Calculated properties

Formula & Symmetry & Functional & Volumetric cohesive energy E$_{coh}$/V calculated with diffusion QMC [eV/Å³] \\
\hline
B$_2$O$_3$-I & - & derived from r2SCAN and from diffusion Monte Carlo on cohesion (with LDA's fixed nodes) & 0.734 \\
MgB$_2$O$_4$ & #56 & derived from r2SCAN and from diffusion Monte Carlo on cohesion (with LDA's fixed nodes) & 0.701 \\
calcite-type AlBO$_3$ & #167 & derived from r2SCAN and from diffusion Monte Carlo on cohesion (with LDA's fixed nodes) & 0.835 \\
B46C13 & P1 & derived from r2SCAN and from diffusion Monte Carlo on cohesion (with LDA's fixed nodes) & 0.907 \\